First-principles data

When an In atom (neighbours O at 2.09, 2.09, 2.13 and 2.13 Å; nearest metal Zn at 3.16 Å; 1.95 Å from the defect) at an O vacancy (charge +1; the missing O was bonded to 2 In and 1 Ga; nearest metals Ga at 1.7 Å, In at 2.0 Å, In at 2.3 Å, Ga at 3.3 Å and Zn at 3.8 Å) in amorphous InGaZnO4 with a low mass density of 4.75 g cm⁻³ is calculated with HSE06 on r²SCAN geometries (remark: a learned potential made the glass; this form is never the stable one in HSE06), the net s spin on the atom (in its PAW sphere) is 0.043 electrons, the net p spin on the atom (in its PAW sphere) is 0.031 electrons and the net d spin on the atom (in its PAW sphere) is 0.011 electrons.
When a Ga atom (neighbours O at 1.86, 1.88, 1.96 and 2.00 Å; H at 1.78 Å; nearest metal Ga at 3.00 Å; 1.78 Å from the defect) at an O vacancy holding one H (charge 0; as H on metal; the missing O was bonded to 3 Ga; nearest metals Ga at 1.6 Å, Ga at 1.8 Å, Ga at 2.0 Å, Ga at 3.5 Å and Ga at 3.5 Å) in amorphous Ga-Zn oxide (Ga:Zn = 5:1) is calculated with HSE06 on r²SCAN geometries (remark: a learned potential made the glass; the structure isn't a minimum in HSE06; this form is never the stable one in HSE06), the net s spin on the atom (in its PAW sphere) is 0.017 electrons, the net p spin on the atom (in its PAW sphere) is 0.025 electrons and the net d spin on the atom (in its PAW sphere) is 0.008 electrons.
When an In atom (neighbours O at 2.11, 2.12, 2.13, 2.16 and 2.21 Å; nearest metal Zn at 3.06 Å; 3.95 Å from the defect) at an O vacancy (charge +1; the missing O was bonded to 1 In and 2 Zn; nearest metals Zn at 1.7 Å, Zn at 2.2 Å, In at 2.2 Å, Zn at 2.8 Å and In at 3.2 Å) in amorphous InGaZnO_x (In/Ga/Zn molar ratio 1/1/2) is calculated with r2SCAN meta-GGA (remark: a learned potential made the glass; it may ionize in a larger cell; this form is never the stable one in HSE06), the net s spin on the atom (in its PAW sphere) is 0.004 electrons, the net p spin on the atom (in its PAW sphere) is 0.000 electrons and the net d spin on the atom (in its PAW sphere) is 0.001 electrons.
When a Zn atom (neighbours O at 1.93, 1.98, 2.01, 2.22 and 2.37 Å; nearest metal Zn at 3.03 Å; 3.54 Å from the defect) at interstitial H (charge 0; as H on metal; nearest metals Zn at 1.6 Å, Zn at 1.8 Å, Zn at 2.4 Å, Zn at 3.2 Å and Zn at 3.3 Å) in amorphous InGaZnO_x (In/Ga/Zn molar ratio 5/1/6) is calculated with HSE06 on r²SCAN geometries (remark: a learned potential made the glass; the structure isn't a minimum in HSE06; this form is never the stable one in HSE06), the net s spin on the atom (in its PAW sphere) is -0.002 electrons, the net p spin on the atom (in its PAW sphere) is -0.001 electrons and the net d spin on the atom (in its PAW sphere) is 0.006 electrons.
We ran r2SCAN meta-GGA on an O atom (neighbours Ga at 1.81 Å (which has 3 O), Ga at 1.93 Å (5 O), Zn at 2.07 Å (5 O), Ga at 2.28 Å (5 O); 3.01 Å from the defect) at an O vacancy (charge +1; the missing O was bonded to 2 Ga and 1 Zn; nearest metals Ga at 1.8 Å, Ga at 1.9 Å, Zn at 2.2 Å, Zn at 3.6 Å and Zn at 3.7 Å) in amorphous InGaZnO_x (In/Ga/Zn molar ratio 1/4/1) (remark: a learned potential made the glass; this form is never the stable one in HSE06) and found that its net s spin on the atom (in its PAW sphere) is 0.003 electrons and its net p spin on the atom (in its PAW sphere) is 0.049 electrons.
We ran LAK on r²SCAN geometries on a Ga atom (neighbours O at 1.81, 1.85, 1.85 and 1.94 Å; H at 2.18 Å; nearest metal Ga at 2.73 Å; 2.18 Å from the defect) at interstitial H (charge 0; as H on metal; nearest metals Ga at 2.2 Å, Ga at 2.9 Å, In at 3.1 Å, Ga at 3.3 Å and Ga at 3.3 Å) in a-InGaO (In:Ga = 1:5) (remark: a learned potential made the glass; the structure isn't a minimum in HSE06; this form is never the stable one in HSE06) and found that its net s spin on the atom (in its PAW sphere) is -0.007 electrons, its net p spin on the atom (in its PAW sphere) is -0.002 electrons and its net d spin on the atom (in its PAW sphere) is 0.013 electrons.
We ran LAK on r²SCAN geometries on a Ga atom (neighbours O at 1.82, 1.83 and 1.90 Å; nearest metal Ga at 3.15 Å; 1.87 Å from the defect) with the most spin in its sphere at an O vacancy (charge +1; the missing O was bonded to 3 Ga; nearest metals Ga at 1.9 Å, Ga at 2.1 Å, Ga at 2.3 Å, Ga at 3.3 Å and In at 3.4 Å) in a-InGaO (In:Ga = 1:1) (remark: a learned potential made the glass; the structure isn't a minimum in HSE06; it may ionize in a larger cell; this form is never the stable one in HSE06) and found that its net s spin on the atom (in its PAW sphere) is 0.087 electrons, its net p spin on the atom (in its PAW sphere) is 0.086 electrons and its net d spin on the atom (in its PAW sphere) is 0.008 electrons.
We ran HSE06 on r²SCAN geometries on an In atom (neighbours O at 2.04, 2.04, 2.05 and 2.07 Å; nearest metal Zn at 3.21 Å; 3.02 Å from the defect) at an O vacancy (charge +1; the missing O was bonded to 2 In and 1 Ga; nearest metals In at 2.3 Å, In at 2.4 Å, Ga at 2.9 Å, In at 3.0 Å and Zn at 3.4 Å) in amorphous InGaZnO_x (In/Ga/Zn molar ratio 2/3/1) (remark: a learned potential made the glass; it may ionize in a larger cell; this form is never the stable one in HSE06) and found that its net s spin on the atom (in its PAW sphere) is 0.006 electrons, its net p spin on the atom (in its PAW sphere) is 0.000 electrons and its net d spin on the atom (in its PAW sphere) is 0.000 electrons.